Simulation summary

4H-SiC (P63mc, no. 186), B at the Si position next to a C interstitial, 4H polytype, charge 0, spin 1/2, on the hexagonal site of Si, about Cs symmetry, nucleus: C with 1 C at 1.52 Å and 3 Si at 1.84 to 1.94 Å, 1.52 Å from the atom with the most spin / DD-PBE0 on HSE06 geometries / A_iso(¹³C): -21.6 MHz / ¹³C anisotropic hyperfine parameter b (A∥ = a + 2b): -1.06 MHz / atomic spin population (Voronoi partitioning): 0.012 electrons